DFT results

Ge2 O8 Si1 Sn1 (Imm2) | r²SCAN (remark: without LO-TO splitting) | ω_max(Γ) 883 1/cm
ZrTiMoN3 (Imm2) | HSE | N(E) within ~0.2 eV of EF 0.233 states/eV per atom
Cu1 F6 Ge1 (P-1) | HSE | theoretical energy gap 4.68 eV
Cr1 Mn2 Ru1 (Fm-3m), lattice parameters set to CrMn2Ni values | AM05 (remark: doubtful: a control may not isolate what it is meant to, or may not be quite as described) | total magnetic moment per atom 1.00 μB per atom
S4 Sn1 Zr1 (Cm) | HISS | theoretical energy gap 2.22 eV
Al4 Y1 Zr1 (F-43m) | r²SCAN | cell volume per atom 18.8 Å^3/atom
Mo3 Nb2 Ti1 (Cmmm) | LDA | cell volume per atom 15.8 Å^3/atom
Cu5ZnSe (P4/mmm), on the lattice of Ni5ZnSe | LDA | theoretical energy gap 0.00 eV
Al2 Mg1 Te4 (I-4) | N12 | θD^el 198.0 K
Hf2 Sn1 (I4/mcm) | HSE12s | cell volume per atom 22.2 Å^3/atom
Ac2SeSBr2 (P-4m2) | r²SCAN | cell volume per atom 33.3 Å^3/atom
Au1 Cs2 F6 K1 (Fm-3m), lattice parameters set to Cs2KCuF6 values | HSE (remark: doubtful: a missing or small moment may come from starting with too little spin, or none) | theoretical energy gap 0.00 eV
Au1 La2 Li1 O2 Te2 (P-4m2) | r²SCAN | formation energy per atom -2.28 eV per atom
kesterite CdAg2SnS4 | HSE | theoretical Eg (direct) 1.534 eV | hole effective mass (harmonic mean over directions) 0.485 m_0
Cs1 H2 I1 (Pmmn) | RPA@r²SCAN | formation energy per atom -0.94 eV per atom
As1 Ga1 In3 P3 (Amm2) | r²SCAN+rVV10 | cell volume per atom 24.7 Å^3/atom
C1 N3 Nb2 W2 (Amm2), lattice parameters set to Ta2Nb2CN3 values | optB88-vdW | N(E) within ~0.2 eV of EF 0.287 states/eV per atom
Ni6 P4 Ti1 (P-6m2) | SevenNet-l3i5 (machine-learned potential) | elastic constant C44 46.54 GPa | Hill-averaged Poisson ratio 0.392 | speed of sound (longitudinal, polycrystalline) 6.299 km s⁻¹ | transverse elastic wave velocity in the polycrystal 2.655 km s⁻¹ | θD^el 393.9 K
Ca1 F6 Zr1 (C2/m) | HSE | theoretical Eg (direct) 9.318 eV
ordered BeS0.5Se0.5 (P-4m2), uniaxial strain ε = -0.8% along [110] | GGA-PBEsol | strain-induced change in total energy 0.410 meV/atom | uniaxial normal stress (compression negative) -0.874 GPa
SrTa2Si2C (P4/mmm), on the lattice of SrMo2Si2C | GGA-PBEsol | N(E) within ~0.2 eV of EF 0.456 states/eV per atom | free-carrier plasma energy averaged over all directions 3.107 eV | in-plane Drude plasma frequency 3.397 eV | Drude plasma energy ħω_p along the c axis 2.422 eV | bulk resistivity × MFP, directional mean 21.86 10⁻¹⁶ Ω m² | resistivity–mean free path product in the basal plane 17.98 10⁻¹⁶ Ω m²
ordered Zn0.25Cd0.75S (P-43m) | GGA-PBEsol (remark: doubtful) | average ε∞ 6.359 | orientationally averaged refractive index in the long-wavelength limit 2.522
B4 Co2 Ta1 (Immm) | SCAN+rVV10 | N(E) within ~0.2 eV of EF 0.253 states/eV per atom
TiPtAu2 (P4/mmm) | GGA-PBEsol | elastic constant C13 178.2 GPa | elastic constant C33 223.4 GPa | elastic constant C44 57.61 GPa | free-carrier plasma energy averaged over all directions 3.765 eV | Hill-averaged Poisson ratio 0.402 | speed of sound (longitudinal, polycrystalline) 3.889 km s⁻¹
Ba2 H4 Pd1 (I4/mmm) | LDA | cell volume per atom 16.3 Å^3/atom
Hg1 O2 (Pa-3) | PET-MAD-S 1.6 (machine-learned potential) (remark: without LO-TO splitting) | ω_max(Γ) 866 1/cm
Li1 Ni2 P2 (I4/mmm), under biaxial strain of +1.5% in the (001) plane | PET-OMat-S (machine-learned potential) | strain-induced change in total energy 3.497 meV/atom | average in-plane normal stress (+ tensile, − compressive) 2.838 GPa
Ga1 S3 Sb3 Se1 Te2 (Cm) | PET-OMAD-S+D3(BJ) (machine-learned potential) (remark: doubtful: this method may have relaxed the cell to another structure than the given one) | cell volume per atom 23.7 Å^3/atom
Mg1 Si4 Sr7 (P-43m) | PBEsol+D3(BJ) (remark: doubtful: it includes the strain energy of another functional's geometry) | formation energy per atom -0.35 eV per atom
B1 Ga2 P3 (P3m1), under biaxial strain of -1.5% in the (0001) plane | r²SCAN | theoretical Eg (direct) 1.294 eV
Au4 Nb5 V3 (P1) | HSE | cell volume per atom 16.6 Å^3/atom
Ni1 Pt3 Ta6 (Amm2) | r²SCAN | lowest q = 0 optical phonon frequency ν_opt (minus sign if imaginary) 32.18 1/cm